First-principles data

[r2SCAN+rVV10] K₂Y₃Cu₄Sn₄ (space group R-3m, no. 166): magnetic moment = 0.00 μB/atom
[DFT-r2SCAN] (310)-oriented ScTi₅N₄ surface (space group C2/m, no. 12): work function = 3.17 eV
[DFT-HSE06] GaZrTaO6 (space group P321): calculated least direct gap = 5.32 eV
[r2SCAN+rVV10, against HSE06's band edges] Al₂GeTe₂ (space group P-3m1, no. 164), V(Te) center: defect's acceptor level, above the valence-band top = 0.59 eV, defect's deepest level, from the nearer band edge = 0.59 eV
[DFT-HSE06] Bi₈O₁₃ (space group P1, no. 1): calculated band gap = 2.47 eV
[DFT-r2SCAN] BiOTe₂ (space group C2, no. 5): magnetic moment = 0.00 μB/atom
[r2SCAN+rVV10] Hg₄Zn₃BeSe₈ (space group P-4, no. 81): density = 6.93 g/cm³, energy above competing phases = 23 meV/atom, cohesive energy = 2.63 eV/atom
[r2SCAN+rVV10] AgAl₅S₈ (space group Pmma, no. 51): volume = 18.3 Å³/atom
[the study of a molecule's splitting in DFT (r2SCAN, on a path from the gas that only a learned potential relaxed)] (100)-oriented K₆Bi₂O surface (space group C2/m, no. 12) (remark: on (100)): barrier to splitting gaseous H2 in r2SCAN = 0 eV
[r2SCAN+U] ε-TiO: shear modulus = 134 GPa, Young's modulus = 325 GPa
[DFT-r2SCAN] (210)-oriented Lu₂ZnSe₄ surface (space group Fd-3m, no. 227): surface energy = 0.71 J/m2
[DFT-HSE06] SrTa₂O₆ (space group P-31m, no. 162): static dielectric constant = 16.3 [expt.: SrTa2O6 (phase not stated): static permittivity = 110]
[r2SCAN+rVV10] Hf2ZrGe3Sb2Te (space group P4/nmm): bulk modulus = 105 GPa
[DFT-r2SCAN] CuSi2P3 (space group Imm2): volume = 17.9 Å³/atom
[DFT-PBEsol] (0001)-oriented Y₂Ni₂S surface (space group R-3m, no. 166): surface energy = 1.19 J/m2
[DFT-r2SCAN] (10-10)-oriented YRh₂ surface (space group P6₃/mmc, no. 194) (remark: on (10−10), next to Rh and Y): barrier to splitting adsorbed N2 in r2SCAN = 1.47 eV, transition-state energy for splitting N2 in r2SCAN = -0.12 eV, energy of N2's fragments side by side in r2SCAN = -0.73 eV